Calculated properties

We ran LAK on r²SCAN geometries on an In atom (bonded to 6 O; 3.53 Å from the defect) at an O vacancy holding one H (charge -1; as H on metal; the missing O was bonded to 1 In, 1 Ga and 1 Zn; nearest metals In at 1.8 Å, Zn at 1.9 Å, Ga at 2.1 Å, In at 2.7 Å and In at 3.5 Å) in non-crystalline InGaZnO4 (remark: such values missed their lab check, which had only other elements; a learned potential made the glass; it may ionize in a larger cell; metals trap two of the electrons, and in HSE06 such forms are almost never as stable as charge +1) and found that its quadrupole coupling C_Q of ¹¹⁵In is 108 MHz.